Calculated properties

HSE06 predicts that sodium incorporated on the aluminum sublattice in In₃AlAs₄ [P4̄3m] (alloy with ordered site occupancies) (remark: may be too deep; not converged with the cell's size; a charge may not be stable) has a ZPL energy for electron capture by the -1 charge state of 0.53 eV, a reorganization energy for electron capture by the q = -1 defect of 0.26 eV, a mean energy of the phonons coupled to electron capture by a center of charge -1 of 15 meV, a lower limit of the Huang-Rhys parameter for electron capture at q = -1 of 17.2 and a classical activation energy for non-radiative electron capture by a centre of charge -1 of 0.07 eV.
rev-vdW-DF2 predicts that the bond scission of adsorbed MoO₂I₂ that gives MoOI₂* and O* on molybdenum (111) (remark: this method missed its lab check; a bond is so stretched that an adsorbate may be little more than its pieces; it probably has a faster way to split) has an activation energy (Ea) relative to the adsorbed reactant state of 0.62 eV.
r2SCAN+rVV10 predicts that HCl adsorbed on bare monoclinic HfO2(-111) (coverage 0.76 per nm², reacted: split into Cl (on Hf) and H (on O), 1 Cl-H bond opened) has a length of the shortest adsorbate-to-surface Cl-Hf bond of 2.54 Å and a length of the shortest adsorbate-to-surface H-O bond of 0.96 Å.
PBEsol gives dual cation-doped m-Hf₀.₅Zr₀.₅O₂ (P21/c) with Al on 6.25% and Sc on 6.25% of cation sites and charge-compensating vacancies on 3.12% of O sites (zero stress, one Hf₁₄Zr₁₄Al₂Sc₂O₆₂ special quasirandom structure (SQS)) a direction-averaged clamped-strain static permittivity of 19.1, a minimum principal static dielectric constant (clamped, constant strain) of 16.2, an intermediate principal static dielectric constant (strain-clamped) of 19.6 and a largest principal static relative permittivity ε^S of 21.5.